crystal	space group	system	functional	remark	result	observed
AgCu$_{2}$PS$_{4}$	I$\bar{4}$2m	temperature: 300 K	DFT-r2SCAN	-	lattice thermal conductivity κ$_{L}$ 1.1 W m⁻¹ K⁻¹; lattice contribution to thermal conductivity in the isotopically pure limit 1.1 W m⁻¹ K⁻¹; κ$_{L}$ at 100 nm grain size 0.88 W m⁻¹ K⁻¹; lattice component of thermal diffusivity 0.54 mm²/s; volumetric specific heat at constant volume 2.00 MJ/(m³ K); heat-capacity-weighted anharmonic linewidth (% of frequency) 5.5	-
Zn$_{2}$Si$_{2}$AsP$_{3}$	C2	temperature: 300 K	DFT-r2SCAN	-	a-axis phonon thermal conductivity κ$_{ph}$ 24 W m⁻¹ K⁻¹; b-axis lattice thermal conductivity 21 W m⁻¹ K⁻¹; κ$_{L}$,c 25 W m⁻¹ K⁻¹	-
Sn$_{3}$GeTe$_{4}$	R3m	temperature: 300 K	r²SCAN+rVV10	-	lattice thermal conductivity κ$_{L}$ 2.0 W m⁻¹ K⁻¹; lattice contribution to thermal conductivity in the isotopically pure limit 2.0 W m⁻¹ K⁻¹; κ$_{L}$ at 100 nm grain size 1.8 W m⁻¹ K⁻¹; lattice component of thermal diffusivity 1.5 mm²/s; volumetric specific heat at constant volume 1.31 MJ/(m³ K); heat-capacity-weighted anharmonic linewidth (% of frequency) 3.0	-
Ag$_{2}$CuInS$_{4}$	I$\bar{4}$	temperature: 300 K	DFT-r2SCAN	metallic, and in good metals electrons carry most of the heat; the lattice part leaves out scattering by electrons, so may be too high	lattice thermal conductivity κ$_{L}$ 2.8 W m⁻¹ K⁻¹; lattice contribution to thermal conductivity in the isotopically pure limit 2.8 W m⁻¹ K⁻¹; κ$_{L}$ at 100 nm grain size 1.7 W m⁻¹ K⁻¹; lattice component of thermal diffusivity 1.6 mm²/s; volumetric specific heat at constant volume 1.75 MJ/(m³ K); heat-capacity-weighted anharmonic linewidth (% of frequency) 2.2	-
LaSi$_{3}$N$_{5}$	P2$_{1}$2$_{1}$2$_{1}$	temperature: 300 K	DFT-r2SCAN	-	lattice thermal conductivity κ$_{L}$ 7.8 W m⁻¹ K⁻¹; lattice contribution to thermal conductivity in the isotopically pure limit 7.9 W m⁻¹ K⁻¹; κ$_{L}$ at 100 nm grain size 4.1 W m⁻¹ K⁻¹; lattice component of thermal diffusivity 3.7 mm²/s; volumetric specific heat at constant volume 2.11 MJ/(m³ K); heat-capacity-weighted anharmonic linewidth (% of frequency) 0.89	thermal conductivity = 4.1 W/(m K) (ceramic)
Be$_{2}$Sn$_{2}$As$_{3}$P	C2	temperature: 600 K	DFT-r2SCAN	-	a-axis phonon thermal conductivity κ$_{ph}$ 10 W m⁻¹ K⁻¹; b-axis lattice thermal conductivity 11 W m⁻¹ K⁻¹; κ$_{L}$,c 11 W m⁻¹ K⁻¹	-
magnesium hafnate	R3c	temperature: 300 K	DFT-r2SCAN	-	a-axis phonon thermal conductivity κ$_{ph}$ 11 W m⁻¹ K⁻¹; b-axis lattice thermal conductivity 11 W m⁻¹ K⁻¹; κ$_{L}$,c 14 W m⁻¹ K⁻¹	-
Rh(SO$_{4}$)F	P$\bar{1}$	temperature: 300 K	DFT-r2SCAN	-	lattice thermal conductivity κ$_{L}$ 7.1 W m⁻¹ K⁻¹; lattice contribution to thermal conductivity in the isotopically pure limit 7.1 W m⁻¹ K⁻¹; κ$_{L}$ at 100 nm grain size 4.5 W m⁻¹ K⁻¹; lattice component of thermal diffusivity 3.1 mm²/s; volumetric specific heat at constant volume 2.32 MJ/(m³ K); heat-capacity-weighted anharmonic linewidth (% of frequency) 2.1	-